compound & symmetry & system & method & remark & result \\
\hline
dissociation of adsorbed Si$_2$H$_6$ into 2 SiH$_3$* on Ni/Si-terminated NiSi(111) precovered with 8.6 CO nm⁻² & - & surface cell area 1.16 nm² & rev-vdW-DF2 & this method missed its lab check on clean surfaces' barriers; the surface itself rearranges; the layer rearranges into a higher form than its reference, and a lower one may exist; the saddle has no imaginary mode on a rigid slab; DFT didn't follow the whole path & reverse E$_a$ relative to isolated adsorbed products 2.51 eV \\
alpha-quartz silica & - & Al dopant on a Si site paired with a Sn dopant on a Si site (Al$_{Si}$–Sn$_{Si}$), net spin moment: 1 μB for charge 0, 0 μB for charge -1 & HSE & the pair isn't bound at some charges; from an extrapolated curve; such barriers missed their lab check, and real ones can be far lower & classical hole-capture energy barrier from the crossing of the configuration-coordinate curves, initial charge -1 0.15 eV \\
gallium arsenide & - & C at an interstitial site (C$_{i}$), lowest-energy configuration for each charge state & DD-r2SCAN & the spin is unsure & charge-state transition level (+1/0) referenced to the VBM 0.43 eV; pressure coefficient of ε(+1/0) − E$_V$ -4 meV/GPa; ∂(E$_{CBM}$ − ε(+1/0))/∂P 118 meV/GPa \\
Rh & Fm-3m & cleavage through a sheet of interstitial B in the (111) plane, 4.0 B per nm² or 1 per 4 primitive cells of the plane, neutral cell, cut between atomic planes 2.19 Å apart & r2SCAN+rVV10 on r2SCAN geometries & not checked against measurements; r2SCAN probably overstates the clean faces' magnetism & rigid ΔW$_{sep}$ per B atom (doped minus pure crystal) 0.00 eV; critical stress σ$_c$ for rigid cleavage, estimated at the r²SCAN peak-stress opening 35.9 GPa; relative change in peak traction compared with the pure crystal, estimated at the r2SCAN peak opening -3.1 % \\
vitreous Hf$_2$Si$_2$O$_5$N$_2$ & - & reaction Si-O + HCl → Si-Cl + H-O of one molecule with one Si-O bond, at one 1.6 Å bond picked for a low transition state and for a low product, with the attacked Si bonded to 3 O and 1 N, and the leaving O to 1 Si and 1 Hf at an angle of 137° to the bond & transition-state theory on r2SCAN+rVV10 & not checked against measurements; a learned potential made the glass; the search is unsure in glasses with a metal; the attacked bond doesn't fully break; a higher saddle may lie on the way; no tunnelling or back reaction & common logarithm of the rate per bond in s⁻¹ at sorption equilibrium with 1 bar of gas at 400 °C 0.8; common logarithm of the rate per bond in s⁻¹ at sorption equilibrium with 1 bar of gas at 900 °C 2.7 \\
monoclinic zirconia & P2$_1$/c & Pb dopant on a Zr site (Pb$_{Zr}$), charge -1, spin 1/2, about C1 symmetry, nucleus: O with 3 Zr at 2.10 to 2.22 Å and 1 Pb at 2.43 Å, 2.43 Å from the atom with the most spin & r2SCAN on HSE06 geometries & this charge is never the stable one & nuclear quadrupole coupling constant of ¹⁷O -1.43 MHz; spin density integrated over the atom's Voronoi cell 0.055 electrons \\
the reaction Al(CH3)2Cl2* → Al(CH3)2Cl* + Cl* on Al-terminated D023-ZrAl3(110) & - & - & optB88-vdW//rev-vdW-DF2 & this method puts whole depositions too far uphill & reaction energy at infinite separation of the adsorbed species -0.24 eV \\
Rh(PF$_3$) adsorbed on a MnP-type RhSi(011) slab (axes b < a < c), Si-terminated and precovered with 12.6 Si per nm² & - & surface cell area 1.58 nm² & RPBE//rev-vdW-DF2 & the same calculation in rev-vdW-DF2 missed its lab check on clean surfaces; the search may have missed a lower arrangement of the layer & ΔE$_{form}$ (ref. Rh(s), HF(g), PH$_3$(g), H$_2$(g)) -3.08 eV; ΔE$_{ads}$ relative to the clean surface (positive = weaker adsorption) -1.27 eV \\
hexagonal tungsten carbide & P$\bar{6}$m2 & (01$\bar{1}$2) cleavage, WC structure, interlayer spacing of 0.41 Å at the cleavage plane before separation, one face C-terminated and the other W-terminated & r²SCAN & - & surface broken bond density D$_b$ 35.6 per nm²; longitudinal stiffness coefficient C$_{nnnn}$ along the plane normal n 916 GPa \\
hydroxylated α-Al$_2$O$_3$(0001) slab bearing 15.3 bridging OH per square nanometer of surface & - & band of the bend of CH bonded to two C (mixed with the C-C stretch of CH bonded to two C; the 4th highest in wavenumber of 9 such; one mode per cell) at the reacting site after the step O-H* + SiPh(OMe)3 → O-SiPh(OMe)2* + MeOH, cell area 1.4 nm² & rev-vdW-DF2 & not checked against measurements; the product may have lower forms & integrated IR absorption intensity per cell, polarised along the surface normal 1.6 km/mol \\
TiN(001)/amorphous SiO$_2$/TiN(001) with an excess of 1.7 O atoms nm⁻² & - & O atom (bonded to 2 Si at 1.64 to 1.75 Å and 1 Ti at 2.18 Å; 3.3 Å from the defect's centre; 2.1 Å into the amorphous SiO2 from the electrode's outer plane) at F on O's site (2.0 Å into the amorphous SiO2 from the electrode's outer plane) in a stack & r2SCAN ΔSCF & atoms' shifts narrowly missed their lab check; one small model of the interface & O 1s core-level shift relative to the same atom in the defect-free structure -0.81 eV \\
one H atom on free-standing graphene with a trivacancy & - & landing-site geometry & r2SCAN+rVV10 & - & distance from the centre plane of the sheet 0.01 Å; H Bader charge 0.04 e; μ_H (PAW sphere) 0.00 μB; shortest distance between the guest H and the C atoms of the sheet 1.08 Å; maximum displacement magnitude u$_{max}$ among sheet atoms 0.06 Å; net spin moment 0.00 μB \\